Computed values

[PBEsol + transition-state theory with r2SCAN vibrations] the Si vacancy on Si-terminated C11b MoSi2(112), top atoms shifted to the lowest form found in the cut's own cell (remark: the same calculation in r2SCAN missed its lab check on pure metals' adatoms; may depend on the cell's size; this form of the face wouldn't be stable in equilibrium; may not be converged with the cell's size): log10 of the surface-layer thickness–diffusivity product for mass transport (δD, cm^3 s^-1), 100 °C, across [11-1], at exact stoichiometry = -24.6, log10 of the surface-layer thickness–diffusivity product for mass transport (δD, cm^3 s^-1), 300 °C, across [11-1], at exact stoichiometry = -19.5, log10 of the surface-layer thickness–diffusivity product for mass transport (δD, cm^3 s^-1), 400 °C, across [11-1], at exact stoichiometry = -18.1